When the band of the symmetric C-H stretch of CH3 bonded to C (mixed with the antisymmetric C-H stretch of CH2 bonded to C and N; one mode per cell) at the reacting site after the step (O)2Hf(NEtMe)2* + H2O → (O)2Hf(NEtMe)(OH)* + HNEtMe (earlier: Hf(NEtMe)4 binds at O-H and loses NEtMe as HNEtMe, then the grafted group loses NEtMe as HNEtMe to another O-H) on amorphous SiO2 with a surface OH density of 4.1 nm⁻² (computational cell 1.5 nm² in area) is calculated with DFT-PBEsol (remark: not checked against measurements; one small patch, and a learned potential made the glass; the product may have lower forms), the infrared band strength per cell for out-of-plane polarisation is 17 km/mol.